Task: estimate the DFT (PBEsol) result for tetragonal perovskite lead titanium oxide.
Answer: bulk elastic modulus 81 GPa
In the lab, PbTiO3 (P4mm) shows a bulk modulus of 81.56 GPa.

Task: estimate the LAK result for rubidium aluminate (Fd$\bar{3}$m, no. 227).
Answer: bulk elastic modulus 103 GPa

Task: estimate the SevenNet-l3i5 (machine-learned potential) result for zirconium orthosilicate (F$\bar{4}$3m, no. 216).
Answer: bulk elastic modulus 103 GPa
Experimentally, ZrSiO4 (zircon, I41/amd) has a bulk modulus of 227 GPa (single crystal, 298 K, assumed K' of 6.5; data considered anomalous, high-pressure X-ray diffraction).

Task: estimate the DFT (PBEsol) result for MgZr2P3Cl (P4/mmm).
Answer: bulk elastic modulus 95 GPa